Simulation summary

In2GaAlN4 in No. 6, +5.4% [001]/[010] shear strain
functional: HSE06@PBE
calculated band gap: 1.8 eV

PbZrO3 (PZO) in No. 99
functional: GGA-PBEsol
crystallographic density Dx: 8.029 g/cm³
average distance from each atom to its closest neighbor: 2.125 angstrom
lattice parameter a: 4.105 angstrom
c lattice constant: 4.251 angstrom
smallest separation between any lead atom and another atom: 2.539 angstrom
measured: PbZrO3 (Pbam): density 8.3 g/cm³

SnSi6C7 in R3m
functional: GFN1-xTB (tight binding)
directionally averaged hole effective mass (harmonic mean): 1.220 mₑ

Ga4TeSeS2, atomically thin sheet, in-plane εxx = εyy = +2%
functional: r²SCAN
directionally averaged hole effective mass (harmonic mean): 0.241 mₑ
strain energy per atom: 6.646 meV per atom
average in-plane stress σ2D (+ tensile, − compressive): 1.785 N/m